SrMg<sub>2</sub>F<sub>6</sub> [#162], temperature: 300 by HSE06 → lattice thermal conductivity in its best direction at 300 K by the Boltzmann equation in HSE06 6.28 W/(m K), mean lattice thermal conductivity with one isotope of each element at 300 K by the Boltzmann equation in HSE06 5.69 W/(m K), share of the heat-carrying phonons' scattering that is by four-phonon collisions at 300 K by the Boltzmann equation in HSE06 7.0 %, free path beyond which half of the heat is carried at 300 K by the Boltzmann equation in HSE06 21.8 nm, lattice thermal conductivity along a at 300 K by the Boltzmann equation in HSE06 6.28 W/(m K), lattice thermal conductivity along b at 300 K by the Boltzmann equation in HSE06 6.28 W/(m K)
alpha-Mg<sub>2</sub>GeO<sub>4</sub> by HSE06 → lattice thermal conductivity in its best direction at 300 K by the Boltzmann equation in HSE06 8.73 W/(m K)
ScV<sub>2</sub>O<sub>6</sub> [#14], temperature: 300, grain: 50 by HSE06 (remark: without scattering by spins) → lattice thermal conductivity in its best direction at 300 K by the Boltzmann equation in HSE06 5.10 W/(m K), mean lattice thermal conductivity with one isotope of each element at 300 K by the Boltzmann equation in HSE06 4.15 W/(m K), lattice thermal conductivity along a at 300 K by the Boltzmann equation in HSE06 5.09 W/(m K), lattice thermal conductivity along b at 300 K by the Boltzmann equation in HSE06 3.92 W/(m K), lattice thermal conductivity along c at 300 K by the Boltzmann equation in HSE06 4.20 W/(m K)
inverse spinel Zn<sub>2</sub>SnO<sub>4</sub> [#74] by HSE06 → lattice thermal conductivity in its best direction at 300 K by the Boltzmann equation in HSE06 14.38 W/(m K)
Sr<sub>2</sub>Sb<sub>2</sub>O<sub>7</sub> weberite, temperature: 300 by HSE06 → lattice thermal conductivity in its best direction at 300 K by the Boltzmann equation in HSE06 4.42 W/(m K), mean lattice thermal conductivity with one isotope of each element at 300 K by the Boltzmann equation in HSE06 3.65 W/(m K), share of the heat-carrying phonons' scattering that is by four-phonon collisions at 300 K by the Boltzmann equation in HSE06 16.2 %, free path beyond which half of the heat is carried at 300 K by the Boltzmann equation in HSE06 20.7 nm, lattice thermal conductivity along a at 300 K by the Boltzmann equation in HSE06 3.39 W/(m K), lattice thermal conductivity along b at 300 K by the Boltzmann equation in HSE06 4.42 W/(m K)
Mg3Al2Se6 [R3] by HSE06 → lattice thermal conductivity in its best direction at 300 K by the Boltzmann equation in HSE06 4.55 W/(m K)
BeGeAs2 [I-42d] by HSE06 → lattice thermal conductivity in its best direction at 300 K by the Boltzmann equation in HSE06 50.96 W/(m K)
AgZnGaTe<sub>3</sub> [#20], temperature: 300 by HSE06 → lattice thermal conductivity in its best direction at 300 K by the Boltzmann equation in HSE06 3.48 W/(m K), mean lattice thermal conductivity with one isotope of each element at 300 K by the Boltzmann equation in HSE06 3.22 W/(m K), share of the heat-carrying phonons' scattering that is by four-phonon collisions at 300 K by the Boltzmann equation in HSE06 17.3 %, free path beyond which half of the heat is carried at 300 K by the Boltzmann equation in HSE06 148.4 nm, lattice thermal conductivity along a at 300 K by the Boltzmann equation in HSE06 3.20 W/(m K), lattice thermal conductivity along b at 300 K by the Boltzmann equation in HSE06 2.91 W/(m K)
Ag2InGaS4 [I-4] by HSE06 → lattice thermal conductivity in its best direction at 300 K by the Boltzmann equation in HSE06 1.44 W/(m K)
Hg2SnSiP4 [I-4] by HSE06 → lattice thermal conductivity in its best direction at 300 K by the Boltzmann equation in HSE06 2.73 W/(m K)
Y<sub>2</sub>Te<sub>3</sub> [#70], temperature: 300 by HSE06 → lattice thermal conductivity in its best direction at 300 K by the Boltzmann equation in HSE06 2.64 W/(m K), mean lattice thermal conductivity with one isotope of each element at 300 K by the Boltzmann equation in HSE06 2.52 W/(m K), share of the heat-carrying phonons' scattering that is by four-phonon collisions at 300 K by the Boltzmann equation in HSE06 5.5 %, free path beyond which half of the heat is carried at 300 K by the Boltzmann equation in HSE06 64.5 nm, lattice thermal conductivity along a at 300 K by the Boltzmann equation in HSE06 2.43 W/(m K), lattice thermal conductivity along b at 300 K by the Boltzmann equation in HSE06 2.64 W/(m K)
Te<sub>2</sub>O<sub>5</sub> [#4] by HSE06 → lattice thermal conductivity in its best direction at 300 K by the Boltzmann equation in HSE06 8.57 W/(m K)
TlYTe<sub>4</sub> [#125] by HSE06 → lattice thermal conductivity in its best direction at 300 K by the Boltzmann equation in HSE06 0.75 W/(m K)
Ga<sub>2</sub>GeO<sub>5</sub> [#58], temperature: 300 by HSE06 → lattice thermal conductivity in its best direction at 300 K by the Boltzmann equation in HSE06 5.30 W/(m K), mean lattice thermal conductivity with one isotope of each element at 300 K by the Boltzmann equation in HSE06 4.33 W/(m K), share of the heat-carrying phonons' scattering that is by four-phonon collisions at 300 K by the Boltzmann equation in HSE06 12.7 %, free path beyond which half of the heat is carried at 300 K by the Boltzmann equation in HSE06 35.3 nm, lattice thermal conductivity along a at 300 K by the Boltzmann equation in HSE06 3.08 W/(m K), lattice thermal conductivity along b at 300 K by the Boltzmann equation in HSE06 4.52 W/(m K)
KLaTe<sub>2</sub> [#166] by HSE06 → lattice thermal conductivity in its best direction at 300 K by the Boltzmann equation in HSE06 2.85 W/(m K), rise in the lattice thermal conductivity in HSE06 at 300 K with one isotope of each element 1.36 %
zircon-type ScVO<sub>4</sub> by HSE06 → lattice thermal conductivity in its best direction at 300 K by the Boltzmann equation in HSE06 3.54 W/(m K)
Mg2Si5N8 [Cc] by HSE06 → lattice thermal conductivity in its best direction at 300 K by the Boltzmann equation in HSE06 13.75 W/(m K)
Ac<sub>3</sub>BiO<sub>7</sub> [#63], temperature: 300 by HSE06 → lattice thermal conductivity in its best direction at 300 K by the Boltzmann equation in HSE06 3.00 W/(m K), mean lattice thermal conductivity with one isotope of each element at 300 K by the Boltzmann equation in HSE06 2.25 W/(m K), share of the heat-carrying phonons' scattering that is by four-phonon collisions at 300 K by the Boltzmann equation in HSE06 21.9 %, free path beyond which half of the heat is carried at 300 K by the Boltzmann equation in HSE06 22.4 nm, lattice thermal conductivity along a at 300 K by the Boltzmann equation in HSE06 1.72 W/(m K), lattice thermal conductivity along b at 300 K by the Boltzmann equation in HSE06 2.02 W/(m K)
Ag<sub>2</sub>SiP<sub>2</sub> [#122], temperature: 300 by HSE06 → lattice thermal conductivity in its best direction at 300 K by the Boltzmann equation in HSE06 1.21 W/(m K), mean lattice thermal conductivity with one isotope of each element at 300 K by the Boltzmann equation in HSE06 1.18 W/(m K), share of the heat-carrying phonons' scattering that is by four-phonon collisions at 300 K by the Boltzmann equation in HSE06 31.1 %, free path beyond which half of the heat is carried at 300 K by the Boltzmann equation in HSE06 13.5 nm, lattice thermal conductivity along a at 300 K by the Boltzmann equation in HSE06 1.21 W/(m K), lattice thermal conductivity along b at 300 K by the Boltzmann equation in HSE06 1.21 W/(m K)
chalcopyrite CuGaTe<sub>2</sub> by HSE06 → lattice thermal conductivity in its best direction at 300 K by the Boltzmann equation in HSE06 10.24 W/(m K), rise in the lattice thermal conductivity in HSE06 at 300 K with one isotope of each element 1.79 %
KCuZrS3 [Cmcm] by HSE06 → lattice thermal conductivity in its best direction at 300 K by the Boltzmann equation in HSE06 3.50 W/(m K)
calcite-type AlBO3 [R-3c] by HSE06 → lattice thermal conductivity in its best direction at 300 K by the Boltzmann equation in HSE06 42.97 W/(m K), rise in the lattice thermal conductivity in HSE06 at 300 K with one isotope of each element 1.37 %
ZrCuSiAs-type LaZnAsO by HSE06 → lattice thermal conductivity in its best direction at 300 K by the Boltzmann equation in HSE06 7.82 W/(m K)
Ca2V3O8 [C2/m], temperature: 300 by HSE06 (remark: without scattering by spins, k-mesh untested) → lattice thermal conductivity in its best direction at 300 K by the Boltzmann equation in HSE06 5.71 W/(m K), mean lattice thermal conductivity with one isotope of each element at 300 K by the Boltzmann equation in HSE06 5.13 W/(m K), lattice thermal conductivity along a at 300 K by the Boltzmann equation in HSE06 4.98 W/(m K), lattice thermal conductivity along b at 300 K by the Boltzmann equation in HSE06 4.72 W/(m K), lattice thermal conductivity along c at 300 K by the Boltzmann equation in HSE06 5.69 W/(m K)
wurtzite GaN [#186], temperature: 300 by HSE06 → lattice thermal conductivity in its best direction at 300 K by the Boltzmann equation in HSE06 236.68 W/(m K), mean lattice thermal conductivity with one isotope of each element at 300 K by the Boltzmann equation in HSE06 319.40 W/(m K), share of the heat-carrying phonons' scattering that is by four-phonon collisions at 300 K by the Boltzmann equation in HSE06 5.5 %, free path beyond which half of the heat is carried at 300 K by the Boltzmann equation in HSE06 353.5 nm, lattice thermal conductivity along a at 300 K by the Boltzmann equation in HSE06 236.68 W/(m K), lattice thermal conductivity along b at 300 K by the Boltzmann equation in HSE06 236.68 W/(m K); vs measured: thermal conductivity 2 W/(cm K) (single crystal, 1e+18 carriers per cm³, in the basal plane, 298 K, n-type, laser flash)
chalcopyrite LiInSe<sub>2</sub> [#122] by HSE06 → lattice thermal conductivity in its best direction at 300 K by the Boltzmann equation in HSE06 9.15 W/(m K)
MgCd<sub>2</sub>Te<sub>3</sub> [#44], temperature: 300 by HSE06 → lattice thermal conductivity in its best direction at 300 K by the Boltzmann equation in HSE06 5.77 W/(m K), mean lattice thermal conductivity with one isotope of each element at 300 K by the Boltzmann equation in HSE06 5.48 W/(m K), share of the heat-carrying phonons' scattering that is by four-phonon collisions at 300 K by the Boltzmann equation in HSE06 19.9 %, free path beyond which half of the heat is carried at 300 K by the Boltzmann equation in HSE06 190.2 nm, lattice thermal conductivity along a at 300 K by the Boltzmann equation in HSE06 5.77 W/(m K), lattice thermal conductivity along b at 300 K by the Boltzmann equation in HSE06 5.00 W/(m K)
Ca<sub>4</sub>PtO<sub>6</sub> [#167] by HSE06 → lattice thermal conductivity in its best direction at 300 K by the Boltzmann equation in HSE06 4.95 W/(m K)
ScGaO<sub>3</sub> [#12], temperature: 300 by HSE06 → lattice thermal conductivity in its best direction at 300 K by the Boltzmann equation in HSE06 33.06 W/(m K), mean lattice thermal conductivity with one isotope of each element at 300 K by the Boltzmann equation in HSE06 22.67 W/(m K), share of the heat-carrying phonons' scattering that is by four-phonon collisions at 300 K by the Boltzmann equation in HSE06 3.5 %, free path beyond which half of the heat is carried at 300 K by the Boltzmann equation in HSE06 69.0 nm, lattice thermal conductivity along a at 300 K by the Boltzmann equation in HSE06 15.52 W/(m K), lattice thermal conductivity along b at 300 K by the Boltzmann equation in HSE06 33.06 W/(m K)
Mg3ZnTe4 [P-43m], temperature: 300 by HSE06 → lattice thermal conductivity in its best direction at 300 K by the Boltzmann equation in HSE06 11.29 W/(m K), mean lattice thermal conductivity with one isotope of each element at 300 K by the Boltzmann equation in HSE06 11.73 W/(m K), share of the heat-carrying phonons' scattering that is by four-phonon collisions at 300 K by the Boltzmann equation in HSE06 17.3 %, free path beyond which half of the heat is carried at 300 K by the Boltzmann equation in HSE06 196.1 nm, lattice thermal conductivity along a at 300 K by the Boltzmann equation in HSE06 11.29 W/(m K), lattice thermal conductivity along b at 300 K by the Boltzmann equation in HSE06 11.29 W/(m K)
HfSnO<sub>4</sub> [#65] by HSE06 → lattice thermal conductivity in its best direction at 300 K by the Boltzmann equation in HSE06 47.93 W/(m K)
BaCa2Y6O12 [P-6] by HSE06 → lattice thermal conductivity in its best direction at 300 K by the Boltzmann equation in HSE06 5.01 W/(m K)